DFT results

Formula  Symmetry  Theory  Remark  Energy of mixing from Zr4C3O and Zr4N3O in the Cmmm structure [meV/atom]
Zr4C2NO  Cmmm, orthorhombic  LDA  doubtful: it includes the strain energy of another functional's geometry  -10.99